Calculated properties

AlCaLi$_3$Se$_2$Te$_2$ (No. 62)
functional: hybrid DFT (HSE06)
calculated band gap: 3.22 eV

BPSe2S2 (C2)
functional: r2SCAN+rVV10
calculated band gap: 1.63 eV

RbIrGe (Cmcm)
functional: DFT (r2SCAN)
calculated band gap: 0.00 eV

O$_4$PTl$_3$ (No. 44)
functional: DFT (r2SCAN)
calculated band gap: 2.63 eV

H$_2$Na$_2$O$_4$Si (No. 5)
functional: hybrid DFT (HSE06)
calculated band gap: 6.28 eV

La$_2$O$_2$Te (No. 139)
functional: hybrid DFT (HSE06)
calculated band gap: 2.78 eV

scheelite-type BaWO4 (I41/a), start: r²SCAN
functional: GW (G0W0@r2SCAN)
calculated band gap: 7.36 eV

Br$_3$CsPd (No. 221), ISPIN = 1
functional: r2SCAN+rVV10
calculated band gap: 0.00 eV

RaPdZn (P4/nmm)
functional: DFT (r2SCAN)
calculated band gap: 0.00 eV

B$_2$O$_6$Zn$_3$ (No. 58)
functional: hybrid DFT (HSE06)
calculated band gap: 4.75 eV

CoSbV (No. 216)
functional: DFT (r2SCAN)
calculated band gap: 0.00 eV

BrCd (No. 139)
functional: r2SCAN+rVV10
calculated band gap: 1.26 eV

Be$_2$CsNaP$_2$ (No. 164)
functional: BEEF-vdW
calculated band gap: 0.75 eV

AcN (Fm-3m)
functional: DFT (r2SCAN)
calculated band gap: 0.06 eV

Li2PdCl6 (P-1)
functional: HSE06+D3
calculated band gap: 2.60 eV

Cu4TiS4 (I-42m)
functional: hybrid DFT (HSE06)
calculated band gap: 2.39 eV

AcRhZn (No. 62)
functional: DFT (r2SCAN)
calculated band gap: 0.00 eV

La2Pt2InGe3 (Immm)
functional: DFT-PBEsol
calculated band gap: 0.00 eV

ZrSiSe (P4/nmm)
functional: DFT (r2SCAN)
calculated band gap: 0.00 eV

F$_3$Y (No. 165)
functional: hybrid DFT (HSE06)
calculated band gap: 10.02 eV

BiCs$_2$F$_5$ (No. 63)
functional: hybrid DFT (HSE06)
calculated band gap: 6.56 eV

Ag$_2$MgPb$_2$Th (No. 31)
functional: DFT (r2SCAN)
calculated band gap: 0.00 eV

AcCo$_2$Ge$_2$ (No. 139)
functional: DFT (r2SCAN)
calculated band gap: 0.00 eV

AcKTe$_2$ (No. 166)
functional: r2SCAN+rVV10
calculated band gap: 2.16 eV